Formula & System & Method & Remark & Formation energy with Fermi level in mid gap [eV] \\
\hline
monoclinic CaGe2O5 & calcium self-interstitial (Ca_i), Δμ at the growth limit of lowest defect ΔHf & r²SCAN with HSE06 band edges & further charges may be stable & 3.55 \\